Within DFT (r2SCAN), a Si_Ga center (12-fold site) in Ga₅IrU (P4/mmm) (1 out of 20) is found to have a lattice constant a of 4.292 Å, a lattice constant c of 6.697 Å, a mean distance from the doped site to its 12 nearest neighbours of 2.962 Å and a change in volume per atom of -0.543 %.
Within SOGGA11, a Zn_In center (next to 3 P and 1 Sb) in Al₄In₂P₃Sb₃ (P3m1) (1 out of 8) (remark: doubtful) is found to have a net spin moment of the cell of 0.422 μB and a largest spin moment on one atom of 0.033 μB.
Cu₂₁GeSi₂ (Immm) was studied in DFT (r2SCAN), where its mean distance from Ge to its 12 nearest neighbours equals 2.570 Å.
Within DFT (PBEsol), a v_Bi⁰ center in Ag₂Au₂BiSn (I4mm) (supercell size: 30 atoms, reference: pure elements) is found to have a defect formation energy of 1.32 eV.
Within DFT (PBEsol), Ta3Nb4 (I4/mmm) is found to have a density of states within about 0.2 eV of the Fermi level of 1.417 states/eV per atom, a shear modulus (Hill average) of 50.05 GPa, a Young's modulus (Hill average) of 138.2 GPa, an elastic constant C11 of 277.7 GPa, an elastic constant C12 of 152.2 GPa and an elastic constant C13 of 150.2 GPa.
Co2NiCu2 (I4mm) was studied in DFT (PBEsol), where its transverse speed of sound in a polycrystal equals 3.041 km/s and its elastic Debye temperature equals 458.5 K.
Within hybrid DFT (HSE06), an As_Ga⁰ center (site 2 of 6) in AlAs₃Ga₆P₄ (Imm2) (supercell size: 28 atoms, reference: pure elements) (remark: doubtful: it includes the strain energy of another functional's geometry) is found to have a defect formation energy of 2.90 eV.
Cu substituting for Cd in CdZnGeO4 (Cmcm) (1 in 4) was studied in DFT (r2SCAN), where its net spin moment of the cell equals 1 μB and its largest spin moment on one atom equals 0.709 μB.
AsBa₄Mg₂O₅ (C2) (closely spaced dopants) was studied in DFT (r2SCAN), where its calculated gap between filled and empty levels equals 0.000 eV.
Vanadium replacing Nb in Nb₂NiSi₂ (Immm) (25% V doping) was studied in hybrid DFT (HSE06), where its density of states within about 0.4 eV of the Fermi level equals 0.250 states/eV per atom.
Within PBEsol+DMFT, MnNa₂NiO₄ (P2/m) is found to have a largest lasting moment of a d shell in the paramagnet of 2.983 μB and a largest instantaneous moment of a d shell of 3.147 μB.
Within rVV10, a Re_Mo center in Mo₂S₈WZr (P6̄m2) (1 out of 6) is found to have a substitution energy of 1.55 eV.
Within DFT (PBEsol), a v_Sn⁰ center in Au₃BiInSn (R3) (periodic cell with 24 atoms) is found to have a density of states within about 0.4 eV of the Fermi level of 0.398 states/eV per atom.
Within DFT (r2SCAN), Ge₂NbTa₂Zr (P4mm) is found to have a volume of 17.9 Å³ per atom.
Within SevenNet-0 (machine-learned potential), a N_Se center (next to 1 Sn and 2 V) in S₂Se₂SnV (Cm) (1 out of 12) (remark: doubtful: it includes the strain energy of another functional's geometry) is found to have a substitution energy of 0.99 eV.
A Nb_Sn center in rock salt stannous selenide (Fm3̄m) (12.5% Nb doping) was studied in optB88-vdW (remark: doubtful: the moment doesn't fit the electron count, so bands are partly filled on this k-mesh), where its net spin moment of the cell equals 2.857 μB and its largest spin moment on one atom equals 2.049 μB.
The (11-20) surface of CuAl4 (R-3m) (11.2 Å film) was studied in DFT-LDA, where its calculated band gap equals 0.00 eV.
Within DFT (PBEsol), an As_P center (site 2 of 2) in Mg₂NaP₂Rb (P4mm) (25% As doping) is found to have a calculated widest gap near the Fermi level of 1.090 eV and a calculated gap between filled and empty levels of 1.090 eV.
HgS₂SeZn₂ (P3m1) was studied in PBEsol+D3(BJ), where its calculated widest gap near the Fermi level equals 0.482 eV and its calculated gap between filled and empty levels equals 0.482 eV.
AlNb₂TaV₂ (C2/m) was studied in DFT (r2SCAN), where its volume equals 16.2 Å³ per atom.
Within DFT-LDA, a nanosheet of Cl₂NbSe₂ (P1̄) (1-layer) is found to have a mean electron mass of 1.42 electron masses.
an AlAs₂Ga₄P₃(112̄0) slab (R3m) (5.9 Å slab) was studied in TM, where its calculated smallest direct gap equals 0.579 eV.
Within DFT (r2SCAN), a Cu_S⁰ center (next to 3 Cu and 1 Zr) in a sheet of Cu₂S₃Zr (periodic cell with 36 atoms) (remark: doubtful) is found to have an ionization potential of 4.39 eV.
A nanosheet of Hf₃Se₁₀TiZr (Cm) (2L) was studied in HSE06+D3, where its ionization potential equals 5.93 eV.